trigonal SrAlGeH (space group #156) by DFT-r2SCAN => occupation n_1s per H atom 1.3, hydrogen 1s band centre (filled states only, valence band top at zero) -4.77 eV
MgZn2-type DyOs₂ by DFT-r2SCAN => interband contribution to ε2 at 0.5 eV 75, interband contribution to ε2 at 0.75 eV 61, interband contribution to ε2 at 1 eV 48, interband contribution to ε2 at 1.25 eV 35, interband contribution to ε2 at 1.5 eV 37, interband contribution to ε2 at 2 eV 36
monoclinic Ca₂Ir₂Ga₃Sn (space group #8), Ir-193 Mossbauer data by DFT-r2SCAN => mean isomer shift δ with respect to metallic iridium 0.56 mm/s
trigonal MgPtNpO₆ (space group #163) by r2SCAN shifted to the HSE06 gap => no(589 nm) 2.61, nc(589 nm) 2.23
orthorhombic divanadium pentoxide (V₂O₅) (space group #62) by r2SCAN+rVV10 => average net Bader charge per V atom 2.28 e, average net Bader charge per O atom -0.91 e
tetragonal LaRhPtSn₂ (space group #129), Sn-119 Mossbauer data by DFT-r2SCAN => ⟨δ⟩ relative to CaSnO₃ or SnO₂ 1.61 mm/s
FePtSnO6 (space group P42nm) by r2SCAN+U => bulk-to-shear modulus ratio 2.55, longitudinal speed of sound 6.56 km s⁻¹, vt 3.33 km s⁻¹, average elastic wave velocity vm 3.73 km s⁻¹, TD 496 K, minimum lattice thermal conductivity 1.5 W/(m K)
orthorhombic Sr₄AlGe₃ (space group #25) by DFT-r2SCAN (remark: metallic, and in good metals electrons carry most of the heat) => bulk-to-shear modulus ratio 1.34, longitudinal speed of sound 4.39 km s⁻¹, vt 2.69 km s⁻¹, average elastic wave velocity vm 2.97 km s⁻¹, TD 285 K, minimum lattice thermal conductivity 0.56 W/(m K)
hexagonal BaPdSb (space group #187) by r2SCAN+rVV10 => E_f -1.0 eV/atom
monoclinic SnN₂S₂ (space group #12) by DFT-HSE06 => calculated direct band gap 2.77 eV, calculated energy gap including spin-orbit interaction 2.48 eV, calculated spin-orbit-corrected direct band-gap energy 2.77 eV
NbOCl2 (space group C2/m) by r2SCAN+rVV10 shifted to the HSE06 gap => refractive index n (λ → ∞) 2.32, optical permittivity ε_opt 5.36, 589 nm refractive index 2.47, Δn (long-wavelength limit) 0.470, optical anisotropy Δn (589 nm) 0.687, energy at which direct absorption first reaches 1 per micrometre 2.00 eV
monoclinic KAcPdO₃ (space group #12) by DFT-r2SCAN => average net Bader charge per K atom 0.82 e, average net Bader charge per Pd atom 0.74 e, average net Bader charge per Ac atom 2.21 e, average net Bader charge per O atom -1.26 e
BaGeSi3O9 (space group P-6c2) by DFT-r2SCAN => calculated bandgap 4.8 eV
cubic In₇AlAs₈ (space group #216) by r2SCAN+rVV10 => bulk modulus K 62 GPa
tetragonal Ba₅In₄Ga (space group #123) by DFT-r2SCAN => occupation n_5p per Ba atom 6.0, barium 5p band centre (filled states only, Fermi level at zero) -14.17 eV, occupation n_5s per In atom 1.7, indium 5s band centre (filled states only, Fermi level at zero) -5.03 eV, occupation n_5p per In atom 2.6, indium 5p band centre (filled states only, Fermi level at zero) -1.12 eV
orthorhombic Sc₂Pd₂Zn (space group #71) by DFT-r2SCAN => average net Bader charge per Sc atom 1.58 e, average net Bader charge per Pd atom -1.48 e, average net Bader charge per Zn atom -0.20 e